Computed values

Co₂NiSi₆ in Immm, (001) face, film thickness 5.6 Å; LDA; theoretical bandgap energy: 0.00 eV